r²SCAN predicts that the (010) Al5SnAs3Te surface (#8) (remark: on (010), with the saddle 0.72 eV below the gas) has a kinetic barrier to dissociative adsorption of NH3 gas with the r2SCAN meta-GGA of 0.00 eV.
r2SCANh gives Ca23GeSb8(BO3)8 (#143) a theoretical Eg (with SOC) of 1.43 eV, a density of 3.45 g cm⁻³ and an energy relative to the most stable decomposition products of 31 meV atom⁻¹.
r2SCAN+U predicts that the (100) manganese aluminate spinel surface (remark: may be polar) has an E_surf of 1.95 J m⁻².
r²SCAN predicts that HfTaN (#129) has an E_f of -1.23 eV per atom.
r²SCAN gives Na2V2As2O (#139) an E_f of -1.15 eV per atom.
r2SCAN+rVV10 gives Rb2SnTe5 (#140) an E_f of -0.66 eV per atom.
derived from HSE06, and from the study of a defect (r2SCAN+rVV10, against HSE06's band edges, with one trapped carrier's self-interaction removed) predicts that Cl on S's site in Ag3TiTaS6 (P3) has a formation energy of the ionized donor at the CBM of 0.97 eV.
r²SCAN predicts that Ac2Ir2O7 (#227) has an E_f of -2.12 eV per atom.
PBEsol gives Pd3Te2 (Cmcm) an E_f of -0.35 eV per atom.
r²SCAN gives the (22-1) surface of AgSbSiO5 (C2/c) an E_surf of 1.19 J m⁻².
HSE06 with spin-orbit coupling predicts that Cd3ZnTe4 (I-42m) has an Eg,dir − Eg (HSE06+SOC) of 0.00 eV and a HSE06 energy gap without minus with spin-orbit interaction of 0.30 eV.
r2SCAN+rVV10 predicts that the (20-3) Tl3CdBr2Cl3 surface (#12) has an E_surf of 0.25 J m⁻².
r2SCAN+U predicts that PbMn2Ti3O12 (P-421m) has a V/N of 10.6 Å³ per atom.
r²SCAN predicts that the (114) YNiP2 surface (#119) (without spin polarization) has an E_surf of 1.42 J m⁻².
r2SCAN+rVV10 gives the (114) (COS)(CO2)7 surface (#4) an E_surf of 0.11 J m⁻².
r²SCAN gives Y3Hf2N5 (#194) a G-modulus of 134 GPa and a Young modulus of 330 GPa.